First-principles data

Formula; Space group; System; Theory; Result
PdNi2Al; P4/mmm; -1% uniaxial strain parallel to [001]; r²SCAN; softest optical mode frequency at q = 0 (negative if unstable) 155.8 1/cm
Pb4Se2STe; Cmmm; -; PBEsol; mean atomic volume 28.9 Å3/atom
Nb2TiMo; Cmm2; using the Nb2WMo cell parameters; MS-PBEl; calculated energy gap 0.00 eV
HgIn4As4Se; R3m; -; PBEsol; "softest optical mode frequency at q = 0 (negative if unstable) 21.68 1/cm; Tr(κ_L)/3 at room temperature 3.335 W/m·K; 300 K lattice thermal conductivity (LTC) transverse to the c axis 4.235 W/m·K; average κ_L at room temperature (isotopically pure) 3.343 W/m·K"